Computed values

Compound & Case & Functional & Remark & Result \\
\hline
the gas-phase reaction ZnH(NHtBu) → Zn + tBuNH2 & - & PBE0-D3(BJ) & - & magnitude of the imaginary vibrational frequency at the first-order saddle point 1068 cm⁻¹; length of the Zn-H bond being cleaved at the first-order saddle point 1.634 Å; length of the Zn-N bond being cleaved at the first-order saddle point 1.998 Å; N-H distance of the forming bond at the TS 1.806 Å \\
a shorted capacitor of wurtzite AlN (0001) between Mo(110) electrodes & 8 cation planes thick, bcc Mo strained to fit the film, abrupt single-domain model & RPBE on r²SCAN+rVV10 geometries & the same calculation in r2SCAN+rVV10 missed its lab check; includes any change in the interface's bonding & n-type Schottky barrier for P away from the electrode relative to P toward it -0.61 eV \\